With LDA, we obtain for In2GaAlSb4 [P-4m2] a G_VRH of 25.87 GPa, a polycrystalline Young's modulus (Hill) of 66.40 GPa, an elastic stiffness c11 of 90.67 GPa, an elastic stiffness c12 of 23.64 GPa, an elastic stiffness c13 of 39.40 GPa and an elastic stiffness c33 of 74.21 GPa.

With PBEsol, we obtain for MnTaC2 [Amm2] (on the lattice of MnVC2) a magnetic moment per atom of 0.11 μB per atom.

With PET-OMat-S (machine-learned potential), we obtain for Ta6GaPb [Pm-3] a G_VRH of 36.71 GPa, a polycrystalline Young's modulus (Hill) of 102.8 GPa, an elastic stiffness c11 of 241.7 GPa, an elastic stiffness c12 of 138.2 GPa, an elastic stiffness c44 of 29.09 GPa and a νH of 0.401.

Calculations on W2Mo2SSe7 [Cm] with GFN1-xTB (tight binding) yield a hole effective mass (harmonic mean over directions) of 0.675 mₑ.